Simulation summary

Calculations on the reaction Al(C2H5)3* → Al(C2H5)2* + C2H5* on Al-terminated γ-TiAl(110) precovered with 8.8 Cl per nm² (surface cell area 1.37 nm²) with harmonic transition-state theory on RPBE//rev-vdW-DF2 (remark: the surface itself rearranges; the layer rearranges into a lower form than its reference; an adsorbed state may be short-lived; counts from the reactant's rearranged layer; the top may be too high, as its layer is in a higher form than the reactant's; the search may have missed a lower arrangement of the layer; may include a further rebuilding of the surface; the layer is metastable; may be too fast, as any rise to the separated fragments isn't counted; the reactant is unbound in this method, so this means little) yield a log10 of the forward rate constant in s⁻¹ at 200 °C of 5.4, a log10 of the forward rate constant in s⁻¹ at 300 °C of 6.5 and a log10 of the forward rate constant in s⁻¹ at 400 °C of 7.2.